Simulation summary

[r2SCAN with HSE06's shift] a-Al0.56Hf0.44O1.126N0.396 (remark: a learned potential made the glass): computed Tauc gap = 4.252 eV, refractive index at 633 nm = 2.046
[r2SCAN with HSE06's shift] a-(Al2O3)0.37(SiO2)0.384(TiO2)0.247 (remark: a learned potential made the glass): computed Tauc gap = 4.715 eV, refractive index at 633 nm = 1.730
[r2SCAN with HSE06's shift] a-Ge38Te62 (remark: a learned potential made the glass; this method failed a lab check: Tauc gap, between like materials): computed Tauc gap = 0.494 eV
[r2SCAN with HSE06's shift] a-(Al2O3)0.651(Y2O3)0.236(SiO2)0.113 (remark: a learned potential made the glass): computed Tauc gap = 5.885 eV, refractive index at 633 nm = 1.753
[r2SCAN with HSE06's shift] amorphous Ge37Sb29Se26S8 (remark: a learned potential made the glass; this method failed a lab check: Tauc gap, between like materials): computed Tauc gap = 0.512 eV
[r2SCAN with HSE06's shift] a-(SiO2)0.538(Al2O3)0.17(SrO)0.292 (remark: a learned potential made the glass): computed Tauc gap = 6.292 eV, refractive index at 633 nm = 1.600
[r2SCAN with HSE06's shift] a-Sn9Ge30Te61 (remark: a learned potential made the glass; this method failed a lab check: Tauc gap, between like materials): computed Tauc gap = 0.272 eV
[r2SCAN with HSE06's shift] a-Si0.81Sr0.19O0.606N0.803 (remark: a learned potential made the glass): computed Tauc gap = 5.004 eV, refractive index at 633 nm = 1.811
[r2SCAN with HSE06's shift] amorphous Al60Si26K14 oxide (remark: a learned potential made the glass): computed Tauc gap = 5.730 eV, refractive index at 633 nm = 1.553
[r2SCAN with HSE06's shift] amorphous Zr54Al46 oxynitride with 45% N (remark: a learned potential made the glass): computed Tauc gap = 3.466 eV, refractive index at 633 nm = 2.293
[r2SCAN with HSE06's shift] amorphous Si58Mg21P21 oxide (remark: a learned potential made the glass): computed Tauc gap = 6.952 eV, refractive index at 633 nm = 1.510
[r2SCAN with HSE06's shift] a-Ge32Sb5Te63 (remark: a learned potential made the glass; this method failed a lab check: Tauc gap, between like materials): computed Tauc gap = 0.466 eV
[r2SCAN with HSE06's shift] a-Hf0.56Zr0.36Sr0.08O0.862N0.705 (remark: a learned potential made the glass): computed Tauc gap = 3.171 eV, refractive index at 633 nm = 2.467
[r2SCAN with HSE06's shift] a-Si0.83Zr0.17O0.364N1.091 (remark: a learned potential made the glass): computed Tauc gap = 3.398 eV, refractive index at 633 nm = 2.071
[r2SCAN with HSE06's shift] amorphous Si72B14Mg14 oxide (remark: a learned potential made the glass): computed Tauc gap = 6.959 eV, refractive index at 633 nm = 1.499
[r2SCAN with HSE06's shift] a-Ge30Sb17Se25S28 (remark: a learned potential made the glass; this method failed a lab check: Tauc gap, between like materials): computed Tauc gap = 1.176 eV
[r2SCAN with HSE06's shift] amorphous Si75Al16B9 oxynitride with 55% N (remark: a learned potential made the glass): computed Tauc gap = 4.987 eV, refractive index at 633 nm = 1.793